Computed values

amorphous InGaZnO4 (cooled at 270 K/ps), O atom (bonded to 3 In and 1 Ga; 3.27 Å from the defect) at interstitial H (charge +1; as a hydroxyl; nearest metals Zn at 2.6 Å, Ga at 2.7 Å, In at 2.7 Å, Zn at 2.7 Å and Zn at 2.8 Å) / r²SCAN (remark: not checked against measurements; a learned potential made the glass; without the cell's charged background, about 0.2 eV higher per unit of positive charge; with the core hole its sign may differ) / initial-state O 1s binding energy relative to the average for oxygen in the defect-free film 0.04 eV / initial-state oxygen 1s core-electron binding energy minus that of the same atom without the defect 0.09 eV